Simulation summary

Compound	Case	Theory	Remark	Activation barrier from the adsorbed state [eV]	E_TS − E(separated reactants) [eV]	E_b,rev referenced to the adsorbed products [eV]	max(E_j − E_i) over all states i and later states j of the reaction path, including the desorbed state [eV]
alpha-cristobalite SiO2 (101) surface, single silanol coverage 4.9 /nm²	reaction O-SbCl2* + H2S → O-SbCl(SH)* + HCl (co-reactant's ligand exchange; following O-H* + SbCl3 → O-SbCl2* + HCl; the grafted Sb is bonded to one O of the surface), slab model with a 1.63 nm² lateral cell	r2SCAN+rVV10	this method missed its lab check on barriers; a higher saddle may lie on the way	0.66	0.19	0.19	0.79